NaI·2H2O [P-1] was studied in HSE, where its calculated least direct gap equals 4.96 eV.
LuAgSe2 [P3m1] was studied in HSE, where its calculated band gap equals 2.46 eV.
V3Cd4KO12 [#15] (gap: G0W0) was studied in the Bethe-Salpeter equation (on r2SCAN's bands), where its binding energy of the lowest singlet exciton by the Bethe-Salpeter equation equals 1.153 eV, its height of the first bright exciton above the lowest singlet equals 438 meV, its separation of the lowest singlet from the first that isn't dark equals 7 meV, its total oscillator strength of the first bright exciton equals 0.13 per nm³, its best-polarised oscillator strength of the first bright exciton equals 0.4 per nm³ and its height of the lowest singlet exciton above the lowest triplet equals 121.9 meV.
Within r2SCAN+rVV10, Tl15Na4Te20 [#79] is found to have a calculated band gap of 0.00 eV.
PbCl2-type ThS2 was studied in r²SCAN, where its mean lattice thermal conductivity with one isotope of each element at 300 K by the Boltzmann equation in r2SCAN equals 2.55 W/(m K) and its share of the heat-carrying phonons' scattering that is by four-phonon collisions at 300 K by the Boltzmann equation in r2SCAN equals 11 %.
PtFe2Ge [#216] was studied in r²SCAN, where its spin polarisation of the current equals 84 %, its lowest plasma frequency of any direction equals 5.68 eV, its highest plasma frequency of any direction equals 5.68 eV, its resistivity times mean free path equals 11.9 10⁻¹⁶ Ω m², its resistivity times mean free path, along the best axis equals 11.9 10⁻¹⁶ Ω m² and its resistivity times mean free path, along the worst axis equals 11.9 10⁻¹⁶ Ω m².
Within r²SCAN, Ca3CoC3N3 [#176] is found to have a volume of 15.2 Å³ per atom.
Within r²SCAN, RhCuRb2Br6 [#164] is found to have an electronic permittivity of 4.98.
GeNH3Br2 [#8] was studied in r2SCAN+D4, where its volume equals 18.9 Å³ per atom.
PbHB2O4F [#1] was studied in r2SCAN+rVV10, where its magnetic moment equals 0.00 μB per atom.
Within r²SCAN, Cs2BaF4 [Cmmm] is found to have a formation energy of -3.34 eV per atom.
Within HSE, LiCuS [Cmme] is found to have a calculated least direct gap of 3.12 eV and a density of 3.28 g/cm³.